Calculated properties

According to PET-OMat-S (machine-learned potential), BaAl5 (P6/mmm, No. 191) (remark: without LO-TO splitting) has a maximum zone-center phonon frequency (no LO-TO splitting) of 304 cm^-1. According to DFT (PBEsol), BeCd3S4 (P-43m) has a volume per atom of 21.6 Å³ per atom.